At the DFT-r2SCAN level, tetragonal InTaO₄ (P4/m) shows a formation energy per atom of -2.5 eV/atom.
At the DFT-PBEsol level, orthorhombic HfSi (Cmcm) shows a density ρ of 10.32 g/cm³ and a DOS at EF of 0.23 per eV per atom. In the lab, HfSi (FeB type, Pnma) shows a density of 10.27 g/cm³.
At the r²SCAN+rVV10 level, triclinic Cd₂GeTeSe₃ (P1) shows a magnetic moment per atom of 0.0 μB per atom.
According to rev-vdW-DF2, rhombohedral CaAl₂S₄ (R3̄m) has a density ρ of 2.37 g/cm³ and a ΔE vs. competing phases of 109 meV per atom.
At the DFT-r2SCAN level, Y3NiSb3 (I-4m2) shows a volume of 26 Å³ per atom.
According to DFT-r2SCAN, tetragonal Lu₇Pt₁₆Cu₈Al (P4/mmm) has a formation energy per atom of -0.9 eV/atom.
According to r²SCAN+rVV10, tetragonal MoRe₂As₇ (I4/mmm) (NM calculation) has a formation energy per atom of -0.2 eV/atom.
According to DFT-r2SCAN, MnCoRuSn (F-43m) has a magnetic moment per atom of 0.0 μB per atom.
At the DFT-r2SCAN level, tetragonal Ti₄Au₆N₃ (P4/mmm) shows a density ρ of 12.49 g/cm³, a ΔE vs. competing phases of 134 meV per atom, an atomization energy per atom of 5.01 eV/atom and a DOS at EF of 0.34 per eV per atom.
At the DFT-r2SCAN level, monoclinic Zr₆ON₅ (C2/m) shows a shear modulus of 138 GPa and a modulus of elasticity of 349 GPa.
According to DFT-r2SCAN, hexagonal V₂CrB₆ (P6/mmm) (NM calculation) has a density ρ of 5.29 g/cm³, an atomization energy per atom of 6.15 eV/atom and a DOS at EF of 0.403 per eV per atom.
According to DFT-r2SCAN, TaMoCN (Pmm2) has a formation energy per atom of -0.7 eV/atom.
According to DFT-HSE06, NiAl2O4 (Imma) has a calculated energy gap of 5.1 eV. In experiments on NiAl2O4 (spinel, Fd-3m), the optical gap is 3.34 eV (ceramic, 298 K, UV-Vis absorption).
At the DFT-r2SCAN level, rhombohedral Sc₄Ti₉C₁₁ (R3̄m) shows a magnetic moment per atom of 0.0 μB per atom.
At the r²SCANh level, triclinic Sr₁₆Au₂Zr₃Ti₁₁O₄₈ (P1) shows a calculated band-gap energy (incl. SOC) of 1.48 eV, a density ρ of 5.60 g/cm³ and a ΔE vs. competing phases of 52 meV per atom.
According to DFT-HSE06, Cu2CdSiS4 (I-42m) has a formation energy per atom of -0.7 eV/atom.
At the the study of a defect (r²SCAN, along one configuration coordinate) level, a Te_I center in triclinic Al₁₆P₈I₁₃Br₁₁ (P1) shows a room-temperature spectral width of the acceptor emission of 0.36 eV and a defect Huang-Rhys factor S of 11.5.
At the DFT-r2SCAN level, a Cuᵢ center in monoclinic Mg₇Ti₁₀N₁₈ (C2) shows a volume change on inserting one Cu atom of 0.2 Å3 and a change in total cell magnetisation on addition of one copper atom of 0.00 μ_B.
At the DFT-r2SCAN level, monoclinic Ti₂Ir₃Al (112̄) (C2/m) shows a surface energy σ of 1.9 J m-2.
At the DFT-HSE06 level, rhombohedral NiSnF₆ (R3̄) shows a calculated lowest direct bandgap of 5.37 eV.
At the DFT-r2SCAN level, LuTe2 (C2/m) shows a formation energy per atom of -1.3 eV/atom.
According to DFT-HSE06, In2AlP3 (Cc) has a HSE06 hole complexity factor of 1.7, a hole mass mh along the lowest-mass direction with the HSE06 hybrid functional of 0.57 mₑ, a mh* in the heaviest direction (HSE06) of 0.65 mₑ, a minimum vertical separation between the two highest valence bands near the VBM (HSE06) of 0.02 eV, an assured p-type complexity factor at the HSE06 level of 1.7 and an assured hole density-of-states effective mass (HSE06) of 0.88 mₑ.
At the r²SCAN+rVV10 level, tetragonal SrN₂ (I4/mmm) shows a volume of 15 Å³ per atom.
At the r²SCAN+rVV10 level, tetragonal ordered Sn₀.₅Si₀.₅Se₂ (I4̄) shows a formation energy per atom of -0.4 eV/atom.
At the DFT-r2SCAN level, rhombohedral EuSn(BO₃)₂ (R3̄) shows a bulk elastic modulus of 122 GPa.
At the DFT-r2SCAN level, Cu17SiP9 (I-4m2) shows a shear modulus of 47 GPa and a modulus of elasticity of 126 GPa.
According to DFT-r2SCAN, rhombohedral Mg₄Ti₃N₆ (R3) has a magnetic moment per atom of 0.0 μB per atom.
According to DFT-HSE06, tetragonal Cs₈Mg₃₂Sb₃As₂₁ (P4/mmm) has a calculated energy gap of 1.6 eV.
At the DFT-HSE06 level, Nb2Mo3O14 (R-3m) shows a formation energy per atom of -2.2 eV/atom.
According to r²SCAN+rVV10, ZnBe3Se4 (Cm) has a shear modulus of 47 GPa and a modulus of elasticity of 118 GPa.
At the DFT-r2SCAN level, tetragonal ZrSn (P4/mmm) shows a volume of 22 Å³ per atom.
At the DFT-r2SCAN level, cubic Mg₉PtAu₆ (Pm3̄m) shows a bulk elastic modulus of 86 GPa.